Simulation summary

Compound	Space group	System	measured	Method	Remark	Formation energy from the elements [eV/atom]
GeGa₂Sb₂S₇	P3m1	-	-	r2SCAN+rVV10	-	-0.45
LaAg₅	P6/mmm	-	-	AM05	-	-0.15
AlScO₃	P3m1	-	-	r2SCAN	doubtful: it includes the strain energy of another functional's geometry	-3.43
GeSi₂N₄	Pm	-	-	optB88-vdW	-	-0.92
Re2WMoO12	P4mm	-	-	PBEsol	-	-1.88
Ge₂SbAlTe₅	P3m1	-	-	rVV10	-	-0.16
C14 ZrCr₂	-	-	-	r2SCAN	-	0.19
Lu2MgSnO6	P4/mmm	-	-	MACE-MPA-0 (machine-learned potential)	-	-2.48
In6P5As	P3m1	-	-	PBE+D3	-	-0.28
Sb₂Sn₂O₇	Fd3̄m	-	-	MACE-MPA-0 (machine-learned potential)	-	-1.53
MgHf2Zr	Pmm2	-	-	SevenNet-0 (machine-learned potential)	-	0.07
calcite (calcium carbonate)	-	-	formation enthalpy = -1207.6 kJ/mol (298 K)	r2SCAN	-	-2.46
LiIrAl₂	Fm3̄m	-	-	PBEsol	-	-0.71
Ta2V3CN4	Amm2	-	-	revPBE	doubtful: it includes the strain energy of another functional's geometry	-0.76
ZrVSi2	Pmc21	-	-	PBE	-	-0.56
Mo₂ReS₆	-	isolated sheet	-	PBEsol	-	-0.75
ZrSi₅N₈	Pm	-	-	PET-OMAD-S+D3(BJ) (machine-learned potential)	-	-1.24
SnGeGaSb₃Se₈	Pm	-	-	PBE+D3(BJ)	-	-0.19
Ho3Fe2Ni	P-3m1	-	-	PBE	-	-0.02
InGa₃Al₂Sb₆	Cm	-	-	LDA	doubtful: it includes the strain energy of another functional's geometry	-0.11
InAl₃PSbAs₂	Amm2	-	-	PET-OMat-S (machine-learned potential)	-	-0.30
AuCuGa₄	Pmn2₁	-	-	PET-OMat-S (machine-learned potential)	-	-0.10
Hf2CoNi3Si4	C222	-	-	r2SCAN+rVV10	doubtful: it includes the strain energy of another functional's geometry	-0.77
ordered W₀.₅Mo₀.₅O₃	P4mm	-	-	PBE	doubtful: it includes the strain energy of another functional's geometry	-2.03